First-principles data

Within DFT (PBEsol), Fe2CoNi2 [I4mm] is found to have a magnetic moment of 1.65 μB per atom.